First-principles data

isolated slab with 8 metal-atom layers built from bulk ferroelectric Pca21 Hf0.5Zr0.5O2 in the (011) orientation, polar axis c, Hf and Zr in alternate planes, with 5 H2O taken up on each face per 37 Å² cell / r2SCAN+rVV10 (remark: not checked against measurements) / avg. OH–cation bond length (CN 3, positive polar face) 2.24 Å / mean net charge from Bader analysis of OH with 3 cation neighbours on the polarisation's positive face -0.69 e / mean Bader charge of H2O bound to no cations (at the polarization's positive face) -0.01 e / average cation–H2O bond length for 1-fold coordinated H2O on the positive polar surface 2.28 Å / average QTAIM charge of H2O with 1 cation neighbor at the surface with positive polarization charge -0.01 e